| Crystal | Symmetry | Method | Result |
|---|---|---|---|
| Cl2Cu2FrI | P21/m | r2SCAN+rVV10 | me* at 15° from c 0.32 m0; effective electron mass in the b direction 0.37 m0; conduction-band effective mass 15° off the bc-plane normal 0.42 m0 |
| Ba2Bi | P4/nmm | r2SCAN+rVV10 | in-plane (ab) electron effective mass 0.26 m0; me* along c 1.7 m0 |
| CdSn2S2Br2 | C2/m | r2SCAN+rVV10 | effective electron mass in the b direction 0.41 m0; electron mass 6° off the a-axis 0.48 m0; electron mass 6° off the ab-plane normal 0.67 m0 |
| ordered Cs0.5Rb0.5SnAs | P3m1 | r2SCAN+rVV10 | in-plane (ab) electron effective mass 0.13 m0; me* along c 0.17 m0 |
| Ca4CuP3 | P63/mmc | DFT-r2SCAN | in-plane (ab) electron effective mass 1.8 m0; me* along c 2.0 m0 |
| Te3Tm2 | Fddd | r2SCAN+rVV10 | electron mass parallel to the a-axis 0.30 m0; me* along c 0.31 m0; effective electron mass in the b direction 0.34 m0 |
| GeS2Sr | Pm | DFT-r2SCAN | conduction-band effective mass 7° off the bc-plane normal 0.28 m0; effective electron mass in the b direction 0.44 m0; me* at 7° from c 1.6 m0 |
| As2BaCu2O8 | P21/c | DFT-r2SCAN | electron mass 18° off the a-axis 10 m0; effective electron mass in the b direction 11 m0; electron mass 18° off the ab-plane normal 14 m0 |
| BaCl2Hg2O2 | P4/mbm | DFT-r2SCAN | in-plane (ab) electron effective mass 0.36 m0; me* along c 0.56 m0 |
| double perovskite La2NaO6Ru | - | DFT-r2SCAN | effective electron mass in the b direction 2.1 m0; electron mass 13° off the a-axis 6.6 m0; electron mass 13° off the ab-plane normal 17 m0 |
| BTe | R-3m | r2SCAN+rVV10 | in-plane (ab) electron effective mass 0.23 m0; me* along c 0.91 m0 |
| CsF5MgRb2 | Immm | DFT-r2SCAN | me* along c 0.56 m0; effective electron mass in the b direction 0.58 m0; electron mass parallel to the a-axis 0.60 m0 |
| CuNaS4Sm2 | Cmcm | DFT-r2SCAN | electron mass parallel to the a-axis 0.31 m0; effective electron mass in the b direction 0.94 m0; me* along c 4.0 m0 |
| OSe2Y2 | Pnma | DFT-r2SCAN | effective electron mass in the b direction 0.26 m0; me* along c 0.75 m0; electron mass parallel to the a-axis 1.8 m0 |
| Rb2BiMg3F12 | R-3m | DFT-r2SCAN | in-plane (ab) electron effective mass 6.6 m0; me* along c 4.0 m0 |
| B4Mg3Mn5O16 | P1 | r2SCAN+U | effective electron mass in the b direction 4.4 m0; conduction-band effective mass 2° off the bc-plane normal 25 m0 |
| C24H28LiN8S4Sm | I-4 | r2SCAN+rVV10 | in-plane (ab) electron effective mass 3.6 m0 |
| O5Se2Sr | P-1 | DFT-r2SCAN | electron mass 28° off the a-axis 2.0 m0; electron effective mass along an axis tilted 4 degrees from [10−1] 4.1 m0; electron effective mass at 5° from the b axis 12 m0 |
| BaGaHSi | P3m1 | DFT-r2SCAN | in-plane (ab) electron effective mass 0.28 m0; me* along c 0.97 m0 |
| FrS2V | C2/c | r2SCAN+rVV10 | me* along c 0.59 m0 |
| LiClO4·H2O | C2/c | DFT-r2SCAN | effective electron mass in the b direction 0.62 m0; electron mass 6° off the ab-plane normal 0.65 m0; electron mass 6° off the a-axis 0.76 m0 |
| MnO16P4V3 | Pm | r2SCAN+U | effective electron mass in the b direction 4.0 m0; electron mass parallel to the a-axis 4.8 m0; me* along c 33 m0 |
| As2Ca2Ge | P21/c | DFT-r2SCAN | me* at 9° from c 0.25 m0; effective electron mass in the b direction 0.54 m0; conduction-band effective mass 9° off the bc-plane normal 2.2 m0 |
| CsCa(N3)3·H2O | P-1 | DFT-r2SCAN | electron mass 15° off the a-axis 1.0 m0; electron effective mass at 21° from the normal to the ac plane 4.0 m0; electron mass 4° off the ab-plane normal 27 m0 |